At the r2SCAN+U level, SrNi2TeO6 [R3] shows a Nv at 300 K of 1.1e+21 per cm³, a ΔE to next VB (same spin) of 0.00 eV and an energy spacing ΔE between the α- and β-spin valence-band tops of 0.11 eV.
According to r2SCAN+rVV10, TlCu(CO₃)(OH) [P6₃/m] has a Nv at 300 K of 2.2e+20 per cm³, a ΔE to next VB (same spin) of 0.00 eV and an energy spacing ΔE between the α- and β-spin valence-band tops of 0.09 eV.